| Formula | Case | Functional | Remark | Mean energy of the Pb s level in the conduction band (above the valence band edge) [eV] | Bottom of the Pb s level in the conduction band (above the valence band edge) [eV] | Top of the Pb s level in the conduction band (above the valence band edge) [eV] | Filling of the Pb s level in the conduction band [%] | Share on Pb of the Pb s level in the conduction band [%] |
|---|---|---|---|---|---|---|---|---|
| 3C-SiC:Pb (F-43m, [Pb] = 3.0×10²¹ cm⁻³, 6.25% of Si sites) | periodic array of neutral dopants, at the undoped r2SCAN lattice, no spin-orbit coupling | LAK on r²SCAN geometries | not checked against measurements | 4.78 | 4.25 | 5.23 | 0.0 | 33 |